DFT results

Compound & System & Method & Remark & F 1s core-level binding energy (CLBE, from the surface's pre-adsorption vacuum level, aligned to one measured peak) [eV] \\
\hline
amorphous HfO$_{2}$ surface with F at an areal density of 6.7 atoms/nm² & F atom (bonded to Cl; F-Cl 1.70 Å) of intact adsorbed ClF3, at a coverage of 0.84/nm² & r2SCAN ΔSCF on r2SCAN+rVV10 geometries & its lab check passed, but had no case like this; one small patch, and a learned potential made the glass; the surface is metastable, as it has a lower form; partly dissociated, with a bond stretched by over 18%; at best metastable, as a reacted form is lower; less sure, as electrons probably drifted into a level that the hole pulls down & 690.45 \\
clean m-ZrO$_{2}$($\bar{1}$11) & F atom (bonded to C, and to Zr of the surface; F-C 1.44 Å, F-surface Zr 2.56 Å; one of 2 alike) of intact adsorbed hexafluorobutadiene, at a coverage of 0.75/nm² & HSE06 ΔSCF on r2SCAN+rVV10 geometries & its lab check passed, but had no case like this; at best metastable, as a reacted form is lower & 691.79 \\